* HfTa<sub>4</sub>Nb<sub>5</sub> in P4/mmm: PBEsol bulk modulus 180 GPa
* PdAuCu3 in C2/c: EAM (force field) bulk modulus 126 GPa
* YSc<sub>2</sub>InC in P4/mmm: r2SCAN bulk modulus 96 GPa
* Y<sub>5</sub>Te in P4/mmm: PET-OMat-S (machine-learned potential) bulk modulus 42 GPa
* La3RhAl3Sn2 in P-62m: SevenNet-0 (machine-learned potential) bulk modulus 62 GPa
* Hf<sub>2</sub>Rh<sub>2</sub>In in P4/mbm: PBEsol bulk modulus 162 GPa
* MgScTi<sub>4</sub>Co<sub>6</sub> in I4/mmm: MACE-MPA-0 (machine-learned potential) bulk modulus 138 GPa
* YNiIn<sub>2</sub> in Cmcm: HSE06 bulk modulus 87 GPa
* Ba<sub>2</sub>SrIn in I-4: PBEsol bulk modulus 15 GPa
* MgLu<sub>2</sub>B<sub>6</sub> in P6/mmm: PBEsol bulk modulus 175 GPa
* W<sub>2</sub>MoVO<sub>8</sub> in Cmmm: PET-OMat-S (machine-learned potential) (remark: doubtful: it relaxed to a cell whose proportions differ from the given one's by over 8%) bulk modulus 208 GPa
* CrIr<sub>3</sub> in Pmmn: PET-OMat-S (machine-learned potential) bulk modulus 309 GPa
* CsRbTe in P4/nmm: SevenNet-0 (machine-learned potential) bulk modulus 10 GPa
* Zr<sub>3</sub>Nb<sub>2</sub>N<sub>5</sub> in C2/m: PET-OMat-S (machine-learned potential) bulk modulus 254 GPa
* ZrTiTa<sub>12</sub>W<sub>2</sub> in Fm-3: EAM (force field) bulk modulus 162 GPa
* SnSi<sub>2</sub>N<sub>4</sub> in Pm: MACE-MPA-0 (machine-learned potential) bulk modulus 144 GPa
* Cr12AlGaGe2 in Fm-3: SevenNet-0 (machine-learned potential) bulk modulus 221 GPa
* Ni<sub>3</sub>PtSi<sub>4</sub> in Pm: r2SCAN bulk modulus 183 GPa
* Zr<sub>3</sub>NbBi in C2/m: SevenNet-0 (machine-learned potential) (remark: doubtful: it relaxed to a cell whose proportions differ from the given one's by over 8%) bulk modulus 95 GPa
* Ca<sub>6</sub>Pt<sub>5</sub>Au in Immm: PBEsol bulk modulus 77 GPa
* SrRuAgP in P4/nmm: MACE-MPA-0 (machine-learned potential) bulk modulus 59 GPa
* Ba3YHf2O9 in P-3m1: MACE-MPA-0 (machine-learned potential) bulk modulus 120 GPa
* Zn<sub>7</sub>S<sub>4</sub>Se<sub>3</sub> in R3m: PBEsol bulk modulus 72 GPa
* CuAg<sub>3</sub>Cd<sub>2</sub>I<sub>8</sub> in C2: PET-OMat-S (machine-learned potential) bulk modulus 12 GPa
* Ba<sub>8</sub>Pt<sub>3</sub>Pd<sub>2</sub> in C2/m: PBEsol bulk modulus 25 GPa
* ZrPtPdIn in F-43m: PET-OMAD-S (machine-learned potential) bulk modulus 157 GPa
* Hf<sub>2</sub>Sn in I4/mcm: PET-OMAD-S (machine-learned potential) bulk modulus 116 GPa
* Co<sub>8</sub>PdPtNi<sub>4</sub> in Pm: EAM (force field) bulk modulus 179 GPa
* Sr<sub>2</sub>CaIr in Pnma: PBEsol bulk modulus 31 GPa
* LaPd<sub>4</sub>Sn<sub>6</sub> in I-42m: PBEsol bulk modulus 94 GPa
* Mg2Co4AsP3 in Amm2: MACE-MPA-0 (machine-learned potential) bulk modulus 128 GPa
* MgHfZrPd in P4mm: PBEsol bulk modulus 94 GPa